{"formula": "CsCl-type LiMg", "xc": "PET-OMAD-S (machine-learned potential)", "remark": "doubtful: the cell and its end members may not have kept one structure", "alloy formation energy referenced to the Im-3m phases of lithium and magnesium [meV/atom]": -69.73}